Calculated properties

Q: What does r2SCAN+D4 give for CsHgInCl6 [P312]?
A: The volume is 34 Å³ per atom.

Task: estimate the DFT (PBEsol) result for Cu2In [Fd-3m].
Answer: formation energy 0.0 eV per atom
Experimentally, Cu2In (η, P63/mmc) has a formation enthalpy of -24 kJ/mol, or -0.0829 eV/atom.

Task: estimate the DFT (r2SCAN) result for FeNi4 [Immm].
Answer: lowest optical phonon at the zone centre (negative if imaginary) 125.9 cm⁻¹

Q: What does WC give for Sc3Co2Ga [P4/mmm]?
A: The magnetic moment is 0.1 μB per atom.

Task: estimate the hybrid DFT (HSE06) result for In3BiO7 [Cmcm].
Answer: theoretical band gap 1.2 eV

Task: estimate the hybrid DFT (HSE06) result for Cd3AlB8 [P6/mmm].
Answer: density of states within about 0.4 eV of the Fermi level 0.154 states/eV per atom

Task: estimate the DFT (r2SCAN) result for Ge5SSeTe3 [Cm].
Answer: formation energy -0.1 eV per atom

Task: estimate the PET-MAD-S 1.6 (machine-learned potential) result for BaAsF [Cmcm] (-2% isotropic strain within the (001) plane).
Answer: lowest optical phonon at the zone centre (negative if imaginary) 79.09 cm⁻¹

Q: What does PBEsol+D3(BJ) give for Ba2MgS2Br2 [I4/mmm]?
A: The theoretical band gap is 2.4 eV.

Q: What does rev-vdW-DF2 give for Au2GeSb [R3m]?
A: The volume is 22 Å³ per atom.

Q: What does DFT-LDA give for MgCrF6 [R-3] (remark: doubtful: it includes the strain energy of another functional's geometry)?
A: The formation energy is -3.1 eV per atom.

Q: What does DFT (PBEsol) give for Ta2NbV2 [Amm2]?
A: The bulk modulus is 196 GPa.

Task: estimate the optPBE-vdW result for Ta2Hf2GeSi [P4mm].
Answer: formation energy -0.2 eV per atom

Q: What does DFT (r2SCAN) give for In4PAs2Sb [R3m]?
A: The volume is 29 Å³ per atom.

Task: estimate the DFT (PBEsol) result for SnGe4Se2Te3 [Cm].
Answer: lowest optical phonon at the zone centre (negative if imaginary) 45.06 cm⁻¹

Task: estimate the hybrid DFT (HSE06) result for HgAsOSe [C2].
Answer: theoretical band gap 1.9 eV